DFT results

pyrochlore Lu2Ti2O7 (-3% biaxial strain in the (001) plane) was studied in DFT-PBE, where its strain energy equals 26.11 meV/atom and its average in-plane stress (tensile positive) equals -12.48 GPa.
ordered TiGe0.5Si1.5 (C222, #21) (-0.75% uniaxial strain along [001]) was studied in DFT-PBE (remark: doubtful: the average over energy may be far from the value at the Fermi level itself, and can even change the other way), where its near-Fermi-level density of states (DOS, window half-width ≈ 0.4 eV) equals 0.358 states/eV per atom.
BeY2P2S (P-6m2) was studied in SevenNet-0 (machine-learned potential), where its lowest zone-center optical phonon frequency (negative if imaginary) equals 30.34 cm-1.
MgZnAs2O7 (C2, #5) (C2 order with 33% unlike pairs) was studied in SevenNet-0+D3(BJ) (machine-learned potential), where its Θ_D (elastic) equals 448.6 K.
WTiSi2 (Pmc21) (+1.5% uniaxial strain along [010]) was studied in DFT (r2SCAN), where its a-axis lattice constant equals 3.876 Å, its unit-cell edge length b equals 4.902 Å, its lattice constant c equals 6.055 Å, its crystallographic density D_x equals 8.311 g/cm³, its mean distance to the closest neighbouring atom equals 2.492 Å and its smallest first-neighbour distance of tungsten equals 2.541 Å.
Within DFT-PBE, YInAlN3 (Imm2, #44) is found to have an a-axis lattice constant of 3.213 Å, a unit-cell edge length b of 4.725 Å, a lattice constant c of 9.648 Å, a crystallographic density D_x of 6.183 g/cm³ and a mean distance to the closest neighbouring atom of 2.192 Å.
Within DFT-PBEsol, AlPO4 (I-4, #82) (+2% biaxial strain in the (001) plane) (remark: without LO-TO splitting) is found to have a highest-frequency Γ mode without LO–TO splitting of 1100 cm-1.
InBNP (P-6m2, #187) (on the lattice of GaBNP) was studied in DFT (LDA), where its near-Fermi-level density of states (DOS, window half-width ≈ 0.2 eV) equals 0.351 states/eV per atom.
InGaAlP3 (P3m1, #156) was studied in RPBE, where its electron effective mass m* equals 0.11 m_e.
CdZnS2 (P3m1) (+3% biaxial strain in the (11-20) plane) was studied in DFT-PBEsol, where its mean atomic volume equals 22.6 Å³/atom.
GeSSe (P3m1, #156) was studied in rVV10 (remark: without LO-TO splitting), where its highest-frequency Γ mode without LO–TO splitting equals 319 cm-1.
Within PBE+U, Eu2Ru5Si9 (I4/mmm, #139) is found to have an a-axis lattice constant of 6.115 Å and a lattice constant c of 13.10 Å.
Within rVV10, Cu3PS4 (Pm, #6) (+1.6% biaxial strain in the (001) plane, other dimensions held) is found to have a theoretical bandgap energy of 0.00 eV.
Within PET-OMat-S (machine-learned potential), Ti4Nb4Si5Ge3 (Pm, #6) (-0.75% uniaxial strain along [100]) is found to have a mean atomic volume of 16.0 Å³/atom.
WMoO6 (P4cc) (-1% biaxial strain in the (100) plane) was studied in DFT-PBEsol (remark: doubtful), where its smallest first-neighbour distance of tungsten equals 1.754 Å.
Within PBE+D3, Al6N5P (P-6m2, #187) (remark: doubtful: it includes the strain energy of another functional's geometry) is found to have a formation energy from the elements of -0.26 eV atom⁻¹.
TiSi (Cmmm) (-1.5% biaxial strain in the (001) plane) was studied in DFT-PBE, where its near-Fermi-level density of states (DOS, window half-width ≈ 0.2 eV) equals 0.573 states/eV per atom, its strain energy equals 4.365 meV/atom and its average in-plane stress (tensile positive) equals -2.580 GPa.
Hf2Ti2Ni4Si7 (I4/mmm, #139) was studied in DFT-PBE, where its largest on-site spin moment equals 0.000 μ_B.
Within DFT-PBEsol, delafossite PdCoO2 (R-3m) (-1.5% uniaxial strain along [11-20]) is found to have a mean lateral strain ε_lat of 0.377 %.
Within WC, TiCoAgAl (P4mm, #99) is found to have a theoretical bandgap energy of 0.00 eV.
SnCSi14 (P-42m, #111) was studied in PBE0, where its theoretical bandgap energy equals 1.37 eV.
Within PET-OMat-S (machine-learned potential), a sheet of WMoS4 (+1.5% biaxial strain in its plane) is found to have a lowest zone-center optical phonon frequency (negative if imaginary) of 139.4 cm-1.
Within DFT (LDA), ordered Sc0.75In0.25N (Pm-3m, #221) is found to have a bulk modulus K of 218 GPa.
CdMnSeTe (R3m) (+1% uniaxial strain along [0001]) was studied in DFT (LDA) (remark: not the ground state), where its mean atomic volume equals 28.4 Å³/atom.
Zn2SnS3 (P-3m1) was studied in DFT-PBEsol, where its bulk modulus K equals 82 GPa.
NbMo3 (P4/mmm) was studied in SevenNet-0 (machine-learned potential), where its lowest zone-center optical phonon frequency (negative if imaginary) equals 89.13 cm-1.
Hf3CN2 (Cmcm, #63) was studied in DFT (r2SCAN), where its near-Fermi-level density of states (DOS, window half-width ≈ 0.4 eV) equals 0.228 states/eV per atom and its E − E(I4/mmm ordering) equals -4.962 meV/atom.
Li2PdH4 (I4/mmm, #139) was studied in DFT-PBEsol, where its mean atomic volume equals 9.0 Å³/atom.
Within DFT-PBE, a sheet of GeTe is found to have an ionization energy of 4.28 eV.
SrTi2GeO6 (P4/mmm, #123) was studied in DFT-PBEsol, where its lowest zone-center optical phonon frequency (negative if imaginary) equals -200.3 cm-1.
Within Stillinger-Weber (force field), Hg4TeSe3 (P-43m) (+1% biaxial strain in the (001) plane) is found to have a strain energy of 1.044 meV/atom and an average in-plane stress (tensile positive) of 0.562 GPa.
Within DFT-PBEsol, ordered Hf0.5Zr0.5O2 (Cmmm, #65) (remark: doubtful: it includes the strain energy of another functional's geometry) is found to have a relative energy vs. the C2/m polymorph of 6.38 meV/atom.